Calculated properties

We ran r²SCAN on Al on Cd's site in zinc-blende CdS [F-43m] and found that its minimum Al–S interatomic distance in charge state +1 is 2.29 Å and its Al displacement from the ideal lattice site, charge state +1 is 0.01 Å.